PBEsol on r2SCAN+rVV10 geometries predicts that a free-standing ZrO2 slab (parent phase: polar orthorhombic Pca21, orientation: (011), cation layers: 8) (polar direction c, O → 2 Cl exchanges at a density of 1 per 38 Å² per surface, face signs follow the as-cut polarization) (remark: not checked against measurements) has a polymorph energy of the bulk from which the slab was cut, measured from the monoclinic (P21/c) bulk of 52.3 meV per cation.

one-shot HSE06 on r2SCAN+rVV10 orbitals and geometries gives an isolated slab with 8 metal-atom layers built from bulk P42/nmc HfO2 in the (112) orientation (planes indexed using lattice constants 3.6, 3.6, 5.2 Å, after adsorption of 1 H2O on each face of the 36 Å² cell) (remark: not checked against measurements) a polymorph energy of the bulk from which the slab was cut, measured from the monoclinic (P21/c) bulk of 155.5 meV per cation.

HSE06 on r2SCAN+rVV10 geometries predicts that a free-standing Hf0.5Zr0.5O2 slab (parent phase: polar orthorhombic Pca21, orientation: (001), cation layers: 2) (polar axis ∥ c, alternating Hf/Zr planes, relaxed in-plane cell, as-cut areas, clean, +/− faces from as-cut P) (remark: not checked against measurements) has a polymorph energy of the bulk from which the slab was cut, measured from the monoclinic (P21/c) bulk of 67.1 meV per cation.